r2SCAN predicts that a (010)-oriented surface of GaNi2Y2 (space group Immm) (7.9 Å slab) has an average nearest-neighbor distance ⟨d_NN⟩ of 2.534 Å, an extent of the slab's atomic coordinates along the surface normal of 7.089 Å and a minimum interatomic distance of 2.211 Å. MS0 gives a (101)-oriented surface of Zn2Ni3W (space group P4/mmm) (7.7 Å slab) an electron work function of 4.4 eV. PBEsol predicts that CuAg4La5 (space group P4/mmm) has a lowest optical phonon frequency at Γ (imaginary shown as negative) of 28.91 cm^-1. SevenNet-l3i5 (machine-learned potential) gives AlCu2Pt (space group I-4m2) a modulus of rigidity (Hill average) of 39.99 GPa, an E_VRH of 110.7 GPa, an elastic tensor component C11 of 192.4 GPa, an elastic tensor component C12 of 141.2 GPa, an elastic tensor component C13 of 142.6 GPa and an elastic tensor component C33 of 194.1 GPa. HSE06 gives Pd3InSn2 (space group Cmcm) a density of states within about 0.4 eV of the Fermi energy of 0.386 states/eV per atom. HSE12s+SOC gives a (001)-oriented surface of SnY2Te4 (space group C2/m) (6.8 Å slab) an electron work function of 5.5 eV. HSE06 gives a (100)-oriented surface of CoCaSb2 (space group P4/nmm) (8.5 Å slab) an electron work function of 4.1 eV. HSE06 gives GaSrSb (space group Pnma) (remark: doubtful: it includes the strain energy of another functional's geometry) a formation energy from the elements of -0.7 eV atom⁻¹. r2SCAN+rVV10 gives the (100) surface of Ir3Rh (space group I4/mmm) (3.8 Å film) a density of states within about 0.2 eV of the Fermi energy of 1.847 states/eV per atom. MS-B86bl gives Cd2BaLi2Ge2 (space group R-3m) a density of states within about 0.4 eV of the Fermi energy of 0.242 states/eV per atom. PBEsol predicts that a (010)-oriented surface of Co5Ir (space group Cm) (7.6 Å slab) has an electron work function of 4.6 eV. r2SCAN+SOC predicts that the (10-10) surface of SrRh2 (space group P63/mmc) (4.7 Å film) (remark: doubtful: it includes the strain energy of another functional's geometry) has a γ_surf of 1.1 J/m2. r2SCAN gives In_Zn in ZnCuPdLa (space group R3m) (on 1 of 8 sublattice sites) a density of states within about 0.4 eV of the Fermi energy of 0.578 states/eV per atom. rVV10 predicts that Pb_Cr in C15 Cr2Nb (on 1 of 16 sublattice sites) has a density of states within about 0.4 eV of the Fermi energy of 1.029 states/eV per atom. PBEsol predicts that P_O (site 10 of 10) in Ta6BaO16 (space group Amm2) (6.25% P-doped) has a computed widest gap in the density of states around E_F of 0.618 eV and a computed HOMO-LUMO energy gap ΔE_HL of 0.618 eV. r2SCAN predicts that Ge_i[0] in Ge3Si4 (space group R-3m) (42-atom supercell, Si-rich conditions) has a formation enthalpy of 4.0 eV. PBEsol gives Cs_i[0] in CsC2O2 (space group C2/m) (40 atoms per supercell, pure elements as reference) a formation enthalpy of 1.0 eV. r2SCAN+D3(BJ)-ATM gives Sc_Hf (site 2 of 2) in Bi2Pd4Hf3Sb2 (space group Fmm2) (on 1 of 9 sublattice sites) a computed widest gap in the density of states around E_F of 0.263 eV and a computed HOMO-LUMO energy gap ΔE_HL of 0.000 eV. r2SCAN gives Pb substituting for Ga in Ag2Ga2S3Te (space group C2) (1 in 8) a unit-cell parameter a of 12.45 Å, a b-axis length of 5.832 Å, a lattice parameter c of 6.026 Å, a ⟨d⟩ from the doped site to its 4 NNs of 2.759 Å and a relative change in volume per atom of 2.976 %. PBEsol predicts that a neutral O vacancy in Ca2LuSbO6 (space group R-3) (40-atom cell, from the pure elements) has a formation enthalpy of 4.0 eV. LDA gives a (110)-oriented surface of TiZr2Mg2 (space group I4/mmm) (8.5 Å slab) an electron work function of 3.8 eV. HSE06 gives Te_Cl (6-fold site) in InCs2Cl5 (space group P4/mmm) (on 1 of 20 sublattice sites) (remark: doubtful) a computed widest gap in the density of states around E_F of 1.614 eV. rev-vdW-DF2 gives a sheet of Sn3Se2S4 (space group P-1) (1 layer) an ionization potential (IP) of 6.6 eV. SevenNet-l3i5 (machine-learned potential) gives Sn5GaFe10 (space group Immm) (remark: doubtful: it relaxed to a cell whose proportions differ from the given one's by over 8%) a polycrystalline transverse sound velocity of 1.897 km s⁻¹ and a Debye temperature Θ_D from the average sound velocity of 260.6 K.